At the HSE06+D3(BJ) level, XeC2O4F2 (C2/m) shows an electron band mass of 2.24 mₑ.

According to PBEsol, Cl2 F1 Sn1 (I4/mmm) has an electron band mass of 0.28 mₑ.

According to r²SCAN, brannerite-type ZnV2O6 (uniaxial [001] strain of +1%) has an electron band mass of 1.75 mₑ.

According to HSE06, Li3 Nb1 S2 Se2 (Cmm2) ((100) biaxial strain, ε = -1.6%) (remark: doubtful) has an electron band mass of 1.64 mₑ.